DFT results

Formula & Symmetry & System & Theory & Remark & Surface formation energy [J m-2] \\
\hline
MnFe2Ni3 & Amm2 & (110) surface, 7.4 Å film & HSE & doubtful: it includes the strain energy of another functional's geometry & 1.89 \\
KInSbH & R3m, no. 160 & (11-20) surface plane, 11.3 Å thick film & r²SCAN+D3(BJ) & - & 0.49 \\
Au2GeSb & R-3m, no. 166 & (11-20) surface plane, 4.0 Å thick film & r²SCAN & - & 0.64 \\
Ta2VMo3 & P4/mmm & (101) surface, 6.0 Å film & PET-MAD-S 1.6 (machine-learned potential) & - & 3.24 \\
YbNiAl & P-62m, no. 189 & (10-10) surface plane, 11.4 Å thick film & r²SCAN+rVV10 & doubtful: it includes the strain energy of another functional's geometry & 1.59 \\
RhAu2Zn3 & P4/mmm & (110) surface, 8.6 Å film & LDA & doubtful: it includes the strain energy of another functional's geometry & 1.84 \\
Ti3In2Se6 & C2/m, no. 12 & (010) surface plane, 16.0 Å thick film & GGA-PBEsol & - & 0.64 \\
Ag3InSn2 & Cmcm, no. 63 & (010) surface plane, 4.3 Å thick film & r²SCAN & - & 0.65 \\
B5P2AsSb2 & C2 & (100) surface, 15.3 Å film & SG4 & - & 1.86 \\
ScHf5C6 & C2/m, no. 12 & (010) surface plane, 14.7 Å thick film & optB88-vdW & doubtful: it includes the strain energy of another functional's geometry & 3.73 \\
Sc3MnAl3Si2 & P-62m, no. 189 & (10-10) surface plane, 5.7 Å thick film & HSE & not the ground state; doubtful: it includes the strain energy of another functional's geometry & 1.53 \\
SrN & C2/m, no. 12 & (001) surface plane, 19.9 Å thick film & BEEF-vdW & doubtful: it includes the strain energy of another functional's geometry & 0.53 \\